Computed values

We ran DFT-r2SCAN on the (211) surface of Ca5Pd6Ge6 (space group Im-3m) and found that its surface energy is 1.20 J/m^2.